First-principles data

Calculations on a surface Ti atom (bonded to 5 N, and to Br of the adsorbate; 0.1 Å above the adsorbate-free surface's top heavy atom; one of 2 alike) beside reacted Br2 (split into 2 × Br (on Ti)) on clean TiN(100) (θ = 0.86 nm⁻²) with RPBE ΔSCF on r2SCAN+rVV10 geometries (remark: its lab check passed, but had no case like this; its calibration, in a metal, may not carry over; other products may be lower) yield a core-level Ti 2p3/2 binding energy (from the Fermi level, calibrated to one measured line) of 455.16 eV.

Calculations on a surface Ti atom (bonded to 5 O, and to Cl of the adsorbate; 1.5 Å below the adsorbate-free surface's top heavy atom) beside the adsorbed product of the step O-H* + TiCl4 → O-TiCl3* + HCl on hydroxylated anatase TiO2(001) at a terminal OH coverage of 4.7 nm⁻² (θ = 0.78 nm⁻²) with HSE06 ΔSCF on r2SCAN+rVV10 geometries (remark: its lab check passed, but had no case like this; the real surface's full reconstruction is left out; its calibration, in a metal, may not carry over; the product may have lower forms; less sure, as electrons probably drifted into a level that the hole pulls down; less sure for a transition metal in a compound) yield a core-level Ti 2p3/2 binding energy (from the vacuum level of the adsorbate-free surface, calibrated to one measured line) of 463.84 eV.